Simulation summary

[HSE06] GaN (gallium nitride), Ge–Mn defect pair (GeGa–MnGa), charge +1, spin 2, about C1 symmetry, nucleus: Ga with 4 N at 1.93 to 1.95 Å, 3.21 Å from the atom with the most spin: quadrupole coupling eQVzz/h of ⁶⁹Ga = 2.84 MHz, field-gradient asymmetry η = 0.21, net spin on the atom (in its Voronoi cell) = 0.012 electrons, net s spin on the atom (in its PAW sphere) = 0.003 electrons, net p spin on the atom (in its PAW sphere) = 0.005 electrons, net d spin on the atom (in its PAW sphere) = 0.003 electrons
[HSE06] β-Ga2O3, substitutional Hg on the Ga site (HgGa), charge 0, spin 1/2, on the Ga site with 6 O at a mean 2.00 Å, about C1 symmetry, nucleus: Ga with 6 O at 1.92 to 2.10 Å, 3.19 Å from the atom with the most spin: quadrupole coupling eQVzz/h of ⁶⁹Ga = 14.1 MHz, field-gradient asymmetry η = 0.27, net spin on the atom (in its Voronoi cell) = -0.003 electrons, net s spin on the atom (in its PAW sphere) = -0.002 electrons, net p spin on the atom (in its PAW sphere) = -0.002 electrons